Computed values

Mo self-diffusion along the coincidence interface of Mo(110) with two sheets of graphene, 16 surface cells on 22 of graphene, rotated 6.2°, with graphene strained by -0.1% and -2.6% by RPBE+D4 (remark: the same calculation in r2SCAN missed its lab check; an idealized interface; its electronic state is unsure; its dispersion energy is unsure) => activation energy Q for diffusion parallel to [-111], incl. any defect formation 3.07 eV, activation energy Q for diffusion parallel to [1-12], incl. any defect formation 3.07 eV, activation energy in the easiest direction minus the bulk value -1.48 eV